Simulation summary

Task: estimate the r²SCAN result for the (11-20) surface of Ga3AlPSb3 (space group P3m1) (6.3 Å film).
Answer: γ_surf 0.54 J/m²

Task: estimate the HSE12s result for hexagonal AlCCrTa(11-20) surface (space group No. 187) (7.4 Å slab).
Answer: work function 3.77 eV

Task: estimate the HSE12s result for the (110) surface of MnCo2Al3 (space group P4/mmm) (6.0 Å film) (remark: doubtful: it includes the strain energy of another functional's geometry).
Answer: γ_surf 1.21 J/m²

Q: What does LDA give for an Au-on-Co substitution in rhombohedral CoFe3Nb2 (space group No. 166) (sublattice concentration 1/4) (remark: doubtful: it includes the strain energy of another functional's geometry)?
A: The substitution energy is 0.87 eV.